According to r2SCAN+rVV10, an inhibitor layer of butanethiol (bound by BuSH → C4H9S* + ½ H2) on W(110), with half a layer of O in threefold hollows (2×1) (1.70 nm² cell, 0.6 molecules per nm²) has a mean S-W bond length to the surface of 2.48 angstrom, a mean Bader charge of the largest adsorbed fragment of a molecule of -0.38 e and a change in surface dipole moment per simulation cell from the uninhibited surface (positive when its positive end faces outward) of 0.52 e Å.